α-cristobalite SiO2(101) slab terminated by 4.9 single Si–OH groups per nm² of surface, etch step (*O)TiF3 + HF(g) → *OH + TiF4(g) (HF breaking the last Ti-O back bond; once the site has reacted with 2 HF; Ti in place of the reacting Si atom; the site also has a dative bond to *OH), 1.63 nm² cell | r²SCAN+rVV10 (remark: so low a frequency is only rough) | lower bound on the transition state's imaginary frequency: 163 cm-1